Q: What does TASK give for an O vacancy with added H near the Al2O3/GaN(0001) interface (depth 4.8 Å in a-Al2O3 from interface 1 with the Ga face (0001) of GaN) (remark: one site in one model; one charge is only metastable; the same calculation in HSE06 missed its lab check)?
A: The Et − Ev (+1/0), GaN is 3.83 eV.

Q: What does harmonic transition-state theory on RPBE//rev-vdW-DF2 give for the reaction Hf(CH3O)(MeCp)2(CH3)* + H* → Hf(MeCp)2(CH3)* + CH3OH* on Si-terminated HfSi(210) (axes b < c < a)?
A: The log10 of the site-normalized forward rate constant in s⁻¹ at unit coverages, 200 °C is -3.5, the log10 of the site-normalized forward rate constant in s⁻¹ at unit coverages, 300 °C is -0.5, the log10 of the site-normalized forward rate constant in s⁻¹ at unit coverages, 400 °C is 1.5 and the log10 of the site-normalized backward rate constant in s⁻¹ at unit coverages, 300 °C is 3.2.

Task: estimate the rev-vdW-DF2 result for the reaction Si3H8* → SiH3SiH2* + SiH3* on Si-terminated MnP-type RhSi(011) (axes b < a < c) precovered with 4.4 CH2CHCH2 per nm² (in-plane cell area 1.58 nm²) (remark: not checked against measurements; the layer rearranges into a higher form than its reference, and a lower one may exist).
Answer: reaction energy relative to isolated adsorbed species, without coadsorbate interactions -1.27 eV

Task: estimate the ωB97X-D3(BJ) result for the gas-phase conversion of Sn(OH)2Cl2 to Sn(OH)3Cl via protonolysis by H2O with release of HCl.
Answer: entropy of activation at 298 K with respect to the free reactants (singlet channel, 1 bar standard state) -163.1 J/(mol K) and ZPE(TS) − ΣZPE(isolated reactants) for the singlet path -1.5 kJ/mol

Q: What does PBEsol on HSE06 geometries give for substitutional selenium paired with substitutional boron in c-elemental silicon (charge 0, spin 1/2, about Cs symmetry, nucleus: Si with 4 Si at 2.36 to 2.37 Å, 8.09 Å from the atom with the most spin) (remark: probably depends on the cell's size; the isotropic part lacks core polarization)?
A: The ²⁹Si isotropic hyperfine coupling constant is -14.9 MHz and the A_dip(²⁹Si) (A∥ = A_iso + 2A_dip) is -0.30 MHz.

Q: What does r2SCAN+rVV10 give for a 5-atom W cluster on bare rutile TiO2(110) (lowest flat-lying form) (remark: depends on the slab's thickness; the flat form isn't level)?
A: The shortest W-W distance in the cluster is 2.39 Å, the min. distance to a surface oxygen atom is 1.98 Å, the Q_Bader of the cluster is 3.07 e, the μ_spin(cluster), Hirshfeld is 0.0 μB and the adhesion energy relative to the free cluster frozen in its supported geometry (positive = bound) is 13.73 eV.

Task: estimate the DFT (r2SCAN) result for gadolinium and fluorine co-doped monoclinic HfO2 (P21/c) with cation-site and anion-site dopant fractions of 6.25% and 3.12% respectively (no applied stress, one SQS realization with cell contents Hf30Gd2O62F2) (remark: not checked against measurements).
Answer: ΔE vs. Pca2_1 -50.2 meV per formula unit

Q: What does r2SCAN on HSE06 geometries give for Ga on P's site in zinc-blende GaP (F-43m) (charge 0, spin 1, about C3v symmetry, nucleus: Ga with 4 Ga at 2.35 to 2.50 Å, part of the defect and with the most spin) (remark: the ground state is unsure; the isotropic part lacks core polarization; in a test radical the isotropic part was over 25% off the all-electron value)?
A: The Fermi contact term for ⁶⁹Ga is -127 MHz and the dipolar hyperfine coupling T(⁶⁹Ga) (A∥ = A_iso + 2T) is -45.6 MHz.

Q: What does RPBE on rescaled r2SCAN geometries give for interstitial O in V2N (P-31m) (under 1 bar each of H2O and H2, if no compound forms) (remark: not checked against measurements)?
A: The log10 of the equilibrium concentration of dissolved O in atoms per host atom at 100 °C is -9.9, the log10 of the equilibrium concentration of dissolved O in atoms per host atom at 400 °C is -6.5 and the log10 of the equilibrium concentration of dissolved O in atoms per host atom at 800 °C is -4.8.

Q: What does LAK on r2SCAN geometries give for a Ga atom (bonded to 4 O; 3.94 Å from the defect) at interstitial H (charge -1; as a hydroxyl; nearest metals Ga at 2.4 Å, Zn at 2.5 Å, Zn at 2.7 Å, Ga at 3.2 Å and Ga at 3.2 Å) in amorphous ternary oxide containing gallium and zinc in a mole ratio of 2 to 1 (remark: such values missed their lab check; a learned potential made the glass; metals trap two of the electrons)?
A: The gallium-71 quadrupolar coupling C_Q is 18.4 MHz.

Q: What does hybrid DFT (HSE06) give for the H interstitial near the interface between HfO2/SiO2 and Si0.75Ge0.25(001) strained to Si (1.3 Å into amorphous SiO2 from interface 1, the upper Si0.75Ge0.25(001) face against SiO2, bonded to 1 Si at charge +1 and to 1 Si at charge -1) (remark: one site in one model; its rebonding leaves an atom further out short of a bond; this method missed its lab check)?
A: The a_iso (29Si, atom with the most spin, q = 0) is -238.3 MHz.

Task: estimate the r2SCAN+rVV10//PBE0-D3(BJ) result for the gas-phase reaction IrCl3 → IrCl2 + Cl (remark: not checked against measurements; spin-orbit coupling is treated only roughly).
Answer: enthalpy of reaction at 298 K 267.4 kJ/mol